Simulation summary

When SmMgTl (P-62m) is calculated with r2SCAN+rVV10, the shear modulus of elasticity is 43.1 GPa and the modulus of elasticity in tension is 104 GPa.
When Mn6GeSi (P4/mmm) is calculated with DFT-r2SCAN, the shear modulus of elasticity is 93 GPa and the modulus of elasticity in tension is 228 GPa.
We ran DFT-r2SCAN on ScFe6Ga6 (Immm) and found that its shear modulus of elasticity is 73 GPa and its modulus of elasticity in tension is 185 GPa.
We ran DFT-r2SCAN on NaBa3SbO6 (R-3c) and found that its shear modulus of elasticity is 44 GPa and its modulus of elasticity in tension is 113 GPa.
We ran r2SCAN+rVV10 on Cu2HgSiSe2S2 (C2) and found that its shear modulus of elasticity is 27 GPa and its modulus of elasticity in tension is 73 GPa.
When Mn2RuAl3 (Pmma) is calculated with DFT-r2SCAN, the shear modulus of elasticity is 92 GPa and the modulus of elasticity in tension is 218 GPa.
We ran DFT-r2SCAN on Ca3N2 (P-3m1) and found that its shear modulus of elasticity is 28 GPa and its modulus of elasticity in tension is 73 GPa.
We ran DFT-r2SCAN on zincblende MgSe (F-43m) and found that its shear modulus of elasticity is 18 GPa and its modulus of elasticity in tension is 47 GPa.